| Crystal | Space group | System | Method | Result |
|---|---|---|---|---|
| tetragonal BeNa2GeO4 | I-4 | - | SevenNet-0 (machine-learned potential) | heat of formation -2.06 eV per atom |
| rhombohedral ScZnGaO4 | R3m | +1.2% biaxial strain in the (0001) plane | PET-OMAD-S+D3(BJ) (machine-learned potential) | strain energy Es 2.926 meV/atom; mean biaxial stress (tension positive) 3.434 GPa |